Within ωB97M-V/SMD//B3LYP-D4 with no outer waters, the ligand-exchange equilibrium [MoO2(C6H5O2)2] + C6H6O2 ⇌ [MoO(C6H4O2)(C6H5O2)2] + H2O in water (ligand, in any protonation state: catecholate) (remark: not checked against measurements, and ωB97M-V/SMD's mean absolute error on binding constants is 9.3 log units) is found to have a log10(K_eq) at T = 25 °C of -2.9 and a ΔG° of reaction at 25 °C of 16.5 kJ mol⁻¹.

A pair made of a Mg dopant on a Si site and a B dopant on a Si site in 4H-carborundum (4H polytype, charge -1, spin 1, on the quasi-cubic site of Si and the quasi-cubic site of Si, about C1 symmetry, nucleus: Si with 4 C at 1.87 to 1.91 Å, 1.89 Å from the atom with the most spin) was studied in r2SCAN on HSE06 geometries (remark: the ground state is unsure; the isotropic part lacks core polarization), where its ²⁹Si a_iso equals 14.7 MHz and its silicon-29 dipolar hyperfine coupling constant (A∥ − A_iso)/2 equals -0.47 MHz.

The band of the O-H stretch of hydrogen-bonded OH bonded to two Al (one mode per cell) at the reacting site after the step O-SiMe3* + Al2Me6 → O-Al2Me5* + SiMe4 (earlier: SiMe3(NMe2) binds at O-H and loses NMe2 as HNMe2) on hydroxyl-covered (0001) face of alpha-Al2O3 with 15.3 bridged OH groups/nm² (A_cell = 1.4 nm²) was studied in rev-vdW-DF2 (remark: such values missed their lab check in r2SCAN+rVV10; the product may have lower forms), where its harmonic vibrational frequency equals 3485 cm^-1.

I:CdS in the wurtzite (P6₃mc) phase at [I] = 1.2×10²¹ cm⁻³ (6.25% of the S sites) (neutral dopants in a periodic supercell, lattice constants fixed at the undoped r2SCAN+rVV10 values, without SOC) was studied in HSE06 on r2SCAN geometries (remark: this method missed its lab check), where its theoretical change in E_g on adding as many electrons to the undoped host in jellium equals -0.145 eV, its shift of the absorption edge to higher energy in the dopant-free host with the same number of extra electrons in jellium equals 1.536 eV, its optical mass of the pristine host at the same free-electron density with compensating jellium equals 0.469 mₑ and its bare free-carrier plasmon energy of the impurity-free host with the same number of added electrons in jellium equals 1.92 eV.

Within HSE06 ΔSCF on r2SCAN geometries, a pair made of a N dopant on an O site and a Ca dopant on a La site in rhombohedral lanthanum aluminium oxide (charge +2, atom: Al with 5 O at 1.73 to 2.10 Å and 1 N at 1.84 Å, 1.8 Å from the defect) (remark: such values missed their lab check, which had only other elements) is found to have an Al 2p core-electron binding energy shift (ΔCEBE) relative to the pristine lattice of 0.25 eV.

Within LAK with a full core hole on r2SCAN geometries, an O atom (neighbours Ga at 1.88 Å (which has 5 O), Ga at 1.91 Å (5 O), Ga at 1.95 Å (5 O)) in amorphous indium gallium oxide with an atomic In:Ga ratio of 1:5 (defect-free quenched configuration #2, spectral broadening 1 eV, measured ZnO peak used as the energy calibration standard) (remark: such values missed their lab check; a learned potential made the glass) is found to have an O K-edge absorption onset at a cross section of 0.25 Mb of 532.49 eV, an E_centroid (O K-edge XAS, 528–548 eV) of 539.04 eV, an O K-edge XAS peak position (1st of 4 peaks) of 534.1 eV, an energy of the 2nd of 4 peaks in the O K-edge XANES of 536.9 eV, an O K-edge absorption peak energy (3rd of 4 peaks) of 540.8 eV and an O K-edge XAS peak position (4th of 4 peaks) of 544.8 eV.

Hf0.5Zr0.5O2 (polar orthorhombic Pca2₁) doped with K on 6.25% of the cation sublattice and charge-balanced by vacancies on 4.69% of O sites (fully relaxed, single Hf15Zr15K2O61 SQS) was studied in hybrid DFT (HSE06) (remark: not checked against measurements; a more distorted form of the stress-free polar phase is lower), where its theoretical electronic band gap (counting any defect levels) equals 5.2 eV.

The (110) surface of SrTiO3 (Pm-3m) (cubic perovskite structure, 16.6 Å slab, with a stepped cut in a cell of 5.52 × 7.81 Å, for the Sr atom 1.03 Å below the outermost atom) was studied in DFT (r2SCAN) (remark: in r2SCAN the structure is unstable, or nearly so, even before it's strained; may depend on the slab's thickness), where its net Bader charge equals 1.62 e and its shortest Sr-O interatomic distance equals 2.476 angstrom.

Within r2SCAN+rVV10, anatase TiO2 (101) (bulk I41/amd, free-standing slab, 6 cation layers) (2×1 cell with bare faces: 1 Hf substituted for Ti, 39 Å² cell, dopant layer = 2nd cation layer from the surface) (remark: not checked against measurements) is found to have a solution energy (taking up monoclinic HfO2 and giving off rutile TiO2) of 0.495 eV per Hf and a doping-induced change in the vacuum level difference (dopant-side surface minus opposite surface) of 0.10 eV.

A Rh dopant on an Al site in ordered Ga0.25Al0.75P (#215) (alloy with ordered site occupancies, growth conditions best suited to forming the defect, μ_Rh − μ_Rh(elemental) = -1.3 eV, μ_Al − μ_Al(elemental) = -1.03 eV) was studied in r2SCAN with HSE06 band edges (remark: an unsure finite-size correction; not checked against measurements), where its E_f(q = -3, E_F = E_VBM) equals 9.37 eV.

Within r2SCAN+rVV10, the band of the torsion of OH bonded to Si (mixed with the bend of OH bonded to Hf; the lower in wavenumber of 2 such; one mode per cell) at the reacting site after the step Hf-O-H* + GaMe3 → Hf-O-GaMe2* + CH4 (earlier: HfCl4 binds at O-H and loses Cl as HCl, then H2O replaces the grafted group's Cl with OH, releasing HCl (three times)) on hydroxylated α-cristobalite SiO2(101) (single silanols, 4.9 OH/nm²) (A_cell = 1.6 nm²) (remark: such values missed their lab check in r2SCAN+rVV10; the product may have lower forms) is found to have a harmonic vibrational frequency of 782 cm^-1.

Within PBEsol ΔSCF on r2SCAN geometries, a pair made of a Ti dopant on a Mo site and a Cl dopant on a S site in molybdenite (moly disulfide) (#194) (2H polytype, at the measured lattice, charge -1, atom: Mo with 5 S at 2.38 to 2.40 Å and 1 Cl at 2.47 Å, 2.5 Å from the defect) (remark: such values missed their lab check, which had only other elements) is found to have a Mo 3d core-electron binding energy shift (ΔCEBE) relative to the pristine lattice of -0.37 eV.

An O atom (bonded to 3 In and 1 Zn at 2.09 to 2.22 Å) in amorphous indium zinc oxide with an atomic In:Zn ratio of 1:1 (quenched, defect-free, sample ID 6) was studied in DFT (r2SCAN) (remark: such values missed their lab check; a learned potential made the glass), where its ¹⁷O NMR quadrupolar coupling parameter C_Q equals -3.11 MHz and its EFG asymmetry parameter η equals 0.59.

Si2H6 adsorbed on Si-terminated tetragonal MoSi2(112) precovered with 16.9 F per nm² (1.24 nm² cell) was studied in rev-vdW-DF2 (remark: the surface itself rearranges; the layer has a lower arrangement that the search missed; may include a further rebuilding of the surface), where its d_max(Si-H) within the adsorbate equals 1.50 angstrom and its d(Si–Si) in the adsorbate equals 2.35 angstrom.

Within r2SCAN+rVV10, the band of the Si-N stretch of NH2 bonded to Si (mixed with the motion of the slab's own bonds; 6 modes per cell) at the reacting site before the step N-MoF5* + N2H4 → N-MoF4(NHNH2)* + HF (earlier: MoF6 binds at N-H and loses F as HF; one surface proton had also moved) on β-Si3N4(0001) with NH2 and NH coverages of 6.0 and 6.0 nm⁻² (A_cell = 1.5 nm²) (remark: such values missed their lab check in r2SCAN+rVV10; less sure, as it couples to atoms that were held) is found to have an intensity-weighted ⟨ν̃_harm⟩ of 870 cm^-1 and a harmonic wavenumber after deuteration (H → D) of 826 cm^-1.

Within LAK on r2SCAN geometries, an O atom (bonded to 1 In and 3 Zn; 3.40 Å from the defect) at interstitial H (charge -1; as a hydroxyl; nearest metals Zn at 2.2 Å, Zn at 2.5 Å, Zn at 2.6 Å, In at 2.8 Å and In at 2.9 Å) in amorphous indium zinc oxide with an atomic In:Zn ratio of 1:2 (remark: such values missed their lab check; a learned potential made the glass; it may ionize in a larger cell; metals trap two of the electrons, and in HSE06 such forms are almost never as stable as charge +1) is found to have a ¹⁷O NMR quadrupolar coupling parameter C_Q of -1.62 MHz.